DFT results

We ran r²SCAN on a VWGe4(101) slab [P4/mmm, tetragonal] (9.1 Å thick film) and found that its workfunction is 4.93 eV.
When Ba4GaGe7 [P-6m2, hexagonal] is calculated with r²SCAN (remark: doubtful: the cell and its end members may not have kept one structure), the ΔH_mix relative to BaGa2 (P6/mmm) and BaGe2 (P6/mmm) is -14.34 meV/atom.
When a neutral Tl vacancy (site 1 of 2) in Tl2O [R-3m] (24-atom cell) is calculated with DD-RSH-CAM, the theoretical occupied-unoccupied gap is 0.135 eV, the cell spin magnetic moment is 1 μB and the maximum local spin moment is 0.207 μB.
We ran GGA-PBEsol on the (010) surface of Y2CuGe6 [Amm2] (8.0 Å film) and found that its electronic DOS in a window of about ±0.2 eV centered on the Fermi energy is 0.379 states/eV per atom.